First-principles data

1T-platinum disulphide [P-3m1], (10-10) biaxial strain, ε = -3%
functional: rVV10
E(ε) − E(0): 12.98 meV/atom
average in-plane normal stress (+ tensile, − compressive): -3.804 GPa

Sn3Ge5 [P-4m2], +0.75% biaxial strain in the (110) plane
functional: PET-MAD-S 1.6 (machine-learned potential)
E(ε) − E(0): 0.654 meV/atom
average in-plane normal stress (+ tensile, − compressive): 0.534 GPa

rocksaline MgMoN2, (11-20) biaxial strain, ε = +1.6%
functional: PET-OMat-S (machine-learned potential)
E(ε) − E(0): 7.704 meV/atom
average in-plane normal stress (+ tensile, − compressive): 7.772 GPa

ordered Zr0.5Ti0.5Zn2 [F-43m], (001) biaxial strain, ε = +0.75%
functional: PET-OMat-S (machine-learned potential)
E(ε) − E(0): 1.073 meV/atom
average in-plane normal stress (+ tensile, − compressive): 1.411 GPa

Ga2BP3 [P3m1], +2.4% uniaxial strain along [0001], other dimensions held
functional: PET-OMat-S (machine-learned potential)
E(ε) − E(0): 6.638 meV/atom
applied uniaxial stress (σ > 0 for tension): 4.917 GPa

Ga2Al2BAs5 [R3m], (10-10) biaxial strain, ε = +1%
functional: r²SCAN
E(ε) − E(0): 2.227 meV/atom
average in-plane normal stress (+ tensile, − compressive): 1.673 GPa

carborundum [P42/mnm], (001) biaxial strain, ε = +0.8%
functional: SCAN
E(ε) − E(0): 1.949 meV/atom
average in-plane normal stress (+ tensile, − compressive): 3.893 GPa

Mg2Hg2S3Se [R3m], -1% biaxial strain in the (11-20) plane
functional: MACE-MPA-0 (machine-learned potential)
E(ε) − E(0): 1.215 meV/atom
average in-plane normal stress (+ tensile, − compressive): -0.744 GPa

InAl3PAs3 [Pmm2], ε_[010] = -1%, uniaxial
functional: r2SCAN+D3(BJ)-ATM
E(ε) − E(0): 0.825 meV/atom
applied uniaxial stress (σ > 0 for tension): -1.140 GPa

CuScS2 [I-42d], +3.38% shear strain between [001] and [110]
functional: SevenNet-0 (machine-learned potential)
E(ε) − E(0): 1.704 meV/atom
shear component of the stress tensor: 0.750 GPa

KNa4CuO2Se [P4/mmm], ε_[001] = +3%, uniaxial
functional: r²SCAN
E(ε) − E(0): 4.488 meV/atom
applied uniaxial stress (σ > 0 for tension): 2.206 GPa

In2Ga2As3Sb [P3m1], (0001) biaxial strain, ε = -0.5%
functional: r²SCAN
E(ε) − E(0): 0.524 meV/atom
average in-plane normal stress (+ tensile, − compressive): -0.626 GPa

Zn3Al [C2/m], -1% biaxial strain in the (010) plane
functional: r²SCAN
remark: doubtful: the k-mesh, or the interpolation on it, may be too coarse
E(ε) − E(0): 1.304 meV/atom
average in-plane normal stress (+ tensile, − compressive): -1.196 GPa

GaAl3PAs3 [Amm2], (001) biaxial strain, ε = +1.5%
functional: GGA-PBEsol
E(ε) − E(0): 3.369 meV/atom
average in-plane normal stress (+ tensile, − compressive): 1.625 GPa

NaAg4Br5 [I4/mmm], +1.6% equibiaxial strain in (001), other strain components zero
functional: vdW-DF-C09
E(ε) − E(0): 4.035 meV/atom
average in-plane normal stress (+ tensile, − compressive): 1.642 GPa

chromium monogermanide [P213], +1.5% equibiaxial strain in (001), other strain components zero
functional: HISS
remark: doubtful
E(ε) − E(0): 2.899 meV/atom
average in-plane normal stress (+ tensile, − compressive): 1.845 GPa

ZrO2 [P42/nmc], +1% uniaxial strain along [100]
functional: GGA-PBEsol
E(ε) − E(0): 0.744 meV/atom
applied uniaxial stress (σ > 0 for tension): 2.316 GPa

CdSb2 [I4122], (110) biaxial strain, ε = +0.75%
functional: r²SCAN
E(ε) − E(0): 0.878 meV/atom
average in-plane normal stress (+ tensile, − compressive): 0.573 GPa

Cu5In [C2/m], (001) biaxial strain, ε = +3%
functional: PET-OMat-S (machine-learned potential)
E(ε) − E(0): 12.60 meV/atom
average in-plane normal stress (+ tensile, − compressive): 4.600 GPa

rutile tin(IV) oxide, +1.6% strain along [110], no Poisson relaxation
functional: AM05
E(ε) − E(0): 3.226 meV/atom
applied uniaxial stress (σ > 0 for tension): 5.651 GPa

Th2NAsO [P3m1], (0001) biaxial strain, ε = +0.5%
functional: GGA-PBEsol
E(ε) − E(0): 0.745 meV/atom
average in-plane normal stress (+ tensile, − compressive): 1.223 GPa

tantalum monophosphide [I41md], -3.6% strain along [001], no Poisson relaxation
functional: HISS+SOC
E(ε) − E(0): 21.39 meV/atom
applied uniaxial stress (σ > 0 for tension): -12.88 GPa

CaO [P63/mmc], +1.5% biaxial strain in the (0001) plane
functional: LDA
E(ε) − E(0): 5.123 meV/atom
average in-plane normal stress (+ tensile, − compressive): 4.220 GPa

GaAl3As2Sb2 [P3m1], shear strain of +3.38% between the [0001] and [11-20] directions
functional: r²SCAN
E(ε) − E(0): 2.742 meV/atom
shear component of the stress tensor: 0.996 GPa